{"formula": "bare Si0.5Ge0.5(100) slab with surface dimers buckled in a p(2 × 2) pattern", "case": "surface Si atom (bonded to Si and Ge, and to 2 O of the adsorbate; 0.8 Å below the adsorbate-free surface's top heavy atom) beside reacted O2 (split into O (on Si) and O (on Ge and Si)), at a coverage of 0.82/nm²", "xc": "PBEsol ΔSCF on r2SCAN+rVV10 geometries", "remark": "one random arrangement of the alloy; other products may be lower", "Si 2p3/2 core-level binding energy (CLBE, from the surface's pre-adsorption vacuum level, aligned to one measured peak) [eV]": 105.54, "Si 2p3/2 binding energy shift relative to the substrate peak [eV]": 1.24}
{"formula": "Si(111) surface with each outermost Si atom capped by one Cl atom", "case": "surface Si atom (bonded to 3 Si, and to F of the adsorbate; 2.1 Å below the adsorbate-free surface's top heavy atom) beside reacted ClF3 (split into Cl (on Si), 2 × F (on Si) and Cl2FSi (with Cl2Si from the slab, with no bond to the surface)), at a coverage of 0.87/nm²", "xc": "r2SCAN ΔSCF on r2SCAN+rVV10 geometries", "remark": "other products may be lower", "Si 2p3/2 core-level binding energy (CLBE, from the surface's pre-adsorption vacuum level, aligned to one measured peak) [eV]": 105.97, "Si 2p3/2 binding energy shift relative to the substrate peak [eV]": 0.90, "ΔBE_initial(Si 2p3/2) vs. substrate peak [eV]": 0.49, "screening component of the substrate-referenced silicon 2p3/2 binding-energy shift [eV]": 0.41}
{"formula": "α-cristobalite SiO2(101) with 4.9 F per nm²", "case": "surface Si atom (bonded to 3 O and F, and to N of the adsorbate; 1.5 Å below the adsorbate-free surface's top heavy atom) beside intact adsorbed Zr(NMe2)4, coverage 0.61 per nm²", "xc": "PBEsol ΔSCF on r2SCAN+rVV10 geometries", "remark": "its lab check passed, but had no case like this; at best metastable, as a reacted form is lower", "Si 2p3/2 core-level binding energy (CLBE, from the surface's pre-adsorption vacuum level, aligned to one measured peak) [eV]": 109.04, "Si 2p3/2 binding energy shift relative to the substrate peak [eV]": -0.46}